Calculated properties

Formula  Space group  Case  Theory  Remark  Result
reaction Rh(acac)(CO)2* → Rh(acac)(CO)* + CO* on Rh(111)  -  acac: acetylacetonate  RPBE//rev-vdW-DF2  -  activation energy from the adsorbed reactant 0.24 eV; transition-state level on the energy profile, with the gas-phase reactant as zero -0.44 eV
gas-phase dissociation ZrEtCl⁻ → ZrCl⁻ + C2H5  -  -  ωB97M-V//ωB97X-D3(BJ)  not checked against measurements  energy of dissociation at 0 K 2.71 eV
surface step Al(CH₃)₂Cl* + RhCl(CO)₂* → Al(CH₃)₂Cl₂* + Rh(CO)₂* on the Al/Rh-terminated (110) face of RhAl  -  -  rev-vdW-DF2  this method missed its lab check; close to its periodic image, so may depend on the cell's size; only an estimate, as no saddle converged; further bonds break past the saddle  Ea relative to separately adsorbed reactants 0.65 eV
amorphous gallium-zinc oxide (1:5 Ga:Zn)  -  Ga atom (neighbours O at 1.80, 1.83, 1.85 and 1.86 Å; nearest metal Zn at 2.76 Å), defect-free quenched configuration #1  HSE06 ΔSCF on r2SCAN geometries  not checked against measurements; a learned potential made the glass  Ga 2p BE shift vs. mean Ga BE of the defect-free film -0.31 eV
Ru(CH3CH)Cp(CO)2 adsorbed on Ru(10-11)  -  -  r2SCAN+rVV10//rev-vdW-DF2  the same calculation in rev-vdW-DF2 missed its lab check; some starts fell apart, so it may be short-lived  formation energy ΔEf with respect to solid ruthenium and gaseous CH₄, H₂O and H₂ 8.01 eV
β-Si3N4(0001) with 6.0 NH2 and 6.0 NH per nm²  -  band of the antisymmetric Mo-F stretch of F bonded to Mo (mixed with the wag of NH2 bonded to Si; motion of the slab's own bonds; 5 modes per cell) at the reacting site before the step N-MoF5* + NH3 → N-MoF4(NH2)* + HF (earlier: MoF6 binds at N-H and loses F as HF; one surface proton had also moved), 1.5 nm² cell  PBEsol  -  avg. bond length (stretching bonds) 1.898 Å
Mo  Im3̄m  biaxial tension, εxx = εyy, σzz = 0, z ⊥ (110)  r²SCAN  -  Mo–Mo bond length (most elongated bond, biaxial strain ε = 9.4%) 3.449 Å; Mo–Mo bond length (most elongated bond, biaxial strain ε = 10%) 3.467 Å; Mo–Mo bond length (most elongated bond, biaxial strain ε = 11%) 3.498 Å; Mo–Mo bond length (most elongated bond, biaxial strain ε = 12%) 3.530 Å
gas-phase reaction AlF2 → AlF + F  -  -  a collision-limit estimate on CCSD(T)//PBE0-D3(BJ)  not checked against measurements  upper bound on log10(k∞/s⁻¹) at 200 °C -32.8; upper bound on log10(k∞/s⁻¹) at 300 °C -24.3; upper bound on log10(k∞/s⁻¹) at 400 °C -18.4
amorphous gallium-zinc oxide (1:1 Ga:Zn)  -  Zn atom (neighbours O at 1.85, 1.95 and 1.96 Å; nearest metal Ga at 3.01 Å; 2.14 Å from the defect) at an O vacancy (charge +1; the missing O was bonded to 1 Ga and 2 Zn; nearest metals Ga at 1.7 Å, Zn at 2.0 Å, Zn at 2.1 Å, Zn at 2.9 Å and Zn at 3.8 Å)  HSE06 on r2SCAN geometries  not checked against measurements; a learned potential made the glass; the isotropic part lacks core polarization; this form is never the stable one in HSE06  isotropic part of the ⁶⁷Zn hyperfine interaction 2.2 MHz; smallest-magnitude principal component of the zinc-67 hyperfine interaction -0.2 MHz; zinc-67 principal hyperfine parameter A of intermediate magnitude -2.5 MHz; ⁶⁷Zn hyperfine tensor eigenvalue of greatest magnitude 9.2 MHz
dissociative electron attachment to gas-phase NbF₂ yielding F⁻ and NbF  -  -  PBE0-D3(BJ)//ωB97X-D3(BJ)  not checked against measurements  thermochemical threshold at 0 K 3.23 eV
the reaction EtCpH* → (EtCp)* + H* on Ni/Si-terminated NiSi(010) (axes b < a < c)  -  EtCpH: 1-ethylcyclopentadiene  harmonic transition-state theory on optB88-vdW//rev-vdW-DF2  the same calculation in rev-vdW-DF2 missed its lab check on barriers  log10 of the forward rate constant in s⁻¹ at 200 °C 4.8; log10 of the forward rate constant in s⁻¹ at 300 °C 6.4; log10 of the forward rate constant in s⁻¹ at 400 °C 7.5; log10 of the reverse rate constant in s⁻¹ at 300 °C, per site at unit coverages 6.2; log10 of the reactive uptake coefficient per gas-surface collision at T = 300 °C 0.0
gaseous Al(GeH3)Cl2  -  name: dichloro(germyl)aluminium  ωB97M-V//ωB97X-D3(BJ)  -  Al 3p weight in the excess-electron MO of the relaxed anion 37 %; Al 3s weight in the excess-electron MO of the relaxed anion 26 %; Cl 3p weight in the excess-electron MO of the relaxed anion 12 %; Ge 4p weight in the excess-electron MO of the relaxed anion 6 %; H 1s weight in the excess-electron MO of the relaxed anion 5 %; portion of the geometry-optimised anion's extra-electron orbital falling outside the shells occupied in the free atoms 10 %
wurtzite AlN alloyed with Y at 8.33% of cation sites, with Y filling contiguous (0001) planes in turn  -  Al₄₄Y₄N₄₈ supercell, zero stress  HSE06  -  static k value perpendicular to the c-axis at fixed strain 8.48; κ33 (static, fixed strain) 9.75
alpha-quartz SiO₂  P3₂21  As-for-Si substitution  HSE06  the host's gap may be too narrow; this method missed its lab check  transition level (-/+) above Ev 4.37 eV; transition level (-/+) below Ec 3.46 eV
solid Ga2(C8H15N2)2(Et)4 (C8H15N2 has SMILES CCC(C)N=C1CCC[N-]1)  -  molecular crystal, space group P21/c, Z = 2 in the primitive cell, hypothetical structure based on the Al analogue  rev-vdW-DF2  this method missed its lab check on differences between like compounds; melting and decomposition are ignored; this method overstates metal-organics' vapor pressures, on average over tenfold; this functional's sublimation energies depend on the pseudopotentials  log10(p_vap/Pa) at 25 °C -2.7; log10(p_vap/Pa) at 75 °C 0.4; log10(p_vap/Pa) at 125 °C 2.6; log10(p_vap/Pa) at 175 °C 4.3; T_sub at a vapor pressure of 1 Torr 386 K
the gas-phase ligand exchange WCl5 + Zn(C2H5)2 → W(C2H5)Cl4 + Zn(C2H5)Cl  -  -  ωB97M-V//ωB97X-D3(BJ)  -  κ_Eck at 100 °C for the highest-lying TS 1; κ_Eck at 200 °C for the highest-lying TS 1; κ_Eck at 300 °C for the highest-lying TS 1; κ_Eck at 400 °C for the highest-lying TS 1
freestanding ZrO₂ membrane with (001) faces and 6 cation layers, derived from the polar oIII polymorph (Pca2_1)  -  polar axis c, 1×2 cell, with 2 × (OH⁻ added on the positive face and H⁺ added on the negative face), doped with 1 Al for Zr and 1 interstitial H per 53 Å² cell, dopants in the outermost cation layer at the polarization's negative face  r2SCAN+rVV10  not checked against measurements; sensitive to the arrangement of H  doping-induced shift of the vacuum level at the positive polar face relative to that at the negative polar face -1.42 eV
gas-phase reaction SiF3(NEtMe) → SiF3(NHMe) + C2H4  -  -  CCSD(T)//PBE0-D3(BJ)  not checked against measurements  Δ‡H at 298 K (one step) 313.2 kJ/mol
single Ru-for-Ti substitution 2.8 Å deep in the Si/Ti-terminated C54-TiSi₂(131) slab  -  indexed with a < b < c  rev-vdW-DF2  -  z(Ru) − z(top atoms of clean surface) -2.93 Å; deviation of the ruthenium atom from the regular lattice position 0.11 Å; closest ruthenium–silicon contact distance 2.51 Å; net charge on ruthenium (Bader partitioning) -0.68 e; largest shift in a host atom's position 0.11 Å
zinc-blende GeSi  F-43m  Zn on Ge's site, ordered model, charge -2, no free-carrier scattering, 1e20 defects/cm³, 300 K, relaxation-time approximation  r2SCAN + T-matrix and Boltzmann transport  this method missed its lab check on dopants that give free carriers; the real, disordered material conducts heat much less well  vibrational frequency below which modes carry 50% of the phonon heat flux 1.9 THz; cutoff phonon mean free path for 50% accumulation of κ_lat 910 nm
aqueous Si(SiH₃)₂F-H + H2O reaction (Si-H cleavage, Si cluster model)  -  model with 3 extra explicit waters, reacting associatively in pure water  ωB97M-V/SMD//B3LYP-D4  this method missed its lab check; in ωB97M-V/SMD it lies below a neighboring minimum, so is no barrier from that side  Gibbs energy change at 25 °C on going from the separated reactants to transition state 1 (Si-O formation accompanied by 2 H transfers) 63.8 kJ/mol
reaction B(CF₃)Cl₂(g) → B(CF₃)Cl(g) + Cl(g)  -  -  ωB97M-V//ωB97X-D3(BJ)  not checked against measurements  BDE(0 K) 5.32 eV
gas-phase reaction Ru(acac)2(CO)2 → Ru(acac)2(CO) + CO  -  acac: acetylacetonate  ωB97M-V//PBE0-D3(BJ)  this method missed its lab check  ΔHr(T = 298 K) 156.4 kJ/mol
a single Cu adatom on W(110) with Pt in a quarter of its top layer  -  -  r2SCAN+rVV10  the added element's arrangement is assumed  closest W separation at the energetically most favourable adsorption site 2.47 Å; zad − z_top(clean) at the lowest-energy site 1.75 Å; Bader charge at the lowest-energy site -0.11 e; magnitude of the Hirshfeld atomic spin population N↑ − N↓ of the adatom at the minimum-energy site 0.00 Bohr magnetons